{"formula": "[Ni(C5H7O2)(H2O)4]⁺(aq)", "case": "octahedral, triplet, ligand bound by 2 carbonyl O; ligand, in any protonation state: acetylacetonate", "xc": "B3LYP-D4/C-PCM with no outer waters", "bond length from Ni to the ligand's carbonyl O [Å]": 1.997, "shortest Ni–OH2 bond length [Å]": 2.113, "longest Ni–OH2 bond length [Å]": 2.123}